{"compound": "AlSbF8", "space_group": "C2/c", "method": "r2SCAN", "theoretical band gap [eV]": 5.65}
{"compound": "SrTiNb2N5", "space_group": "Amm2", "method": "r2SCAN", "E_f [eV/atom]": -1.29}
{"compound": "Ga3 N2", "space_group": "P3m1", "method": "r2SCAN", "E_f [eV/atom]": -0.48}
{"compound": "Mg1 Na4 O6 W1", "space_group": "Fdd2", "method": "HSE06", "theoretical band gap [eV]": 5.00}
{"compound": "FeCoB", "space_group": "P4/mbm", "method": "r2SCAN", "volume per atom [Å³ per atom]": 8.9}
{"compound": "Ba1 N3 Nb1 Sn1", "space_group": "P212121", "method": "r2SCAN", "mass density [g cm⁻³]": 5.66, "energy relative to competing phases [meV atom⁻¹]": 26, "cohesive energy per atom [eV/atom]": 5.21}
{"compound": "I11 Mn2 Rb7", "space_group": "R3", "method": "r2SCAN+U+rVV10", "remark": "the magnetic order is undecided", "maximum on-site magnetic moment [μ_B]": 4.65, "μ0M [T]": 0.00, "energy gain of the FM state over the most stable alternative spin configuration [meV per magnetic atom]": 0.0}
{"compound": "Co2 O5 V1", "space_group": "Cc", "method": "r2SCAN+U", "volume per atom [Å³ per atom]": 10.2}